First-principles data

## atomic H adsorbed on Al-terminated θ-CuAl2(001) precovered with 21.9 H per nm², simulation cell of 1.46 nm² in the surface plane
rev-vdW-DF2 results
remark: the surface itself rearranges
shortest H-Cu distance (adsorbate H, surface Cu): 1.60 Å
shortest H-Al distance (adsorbate H, surface Al): 1.90 Å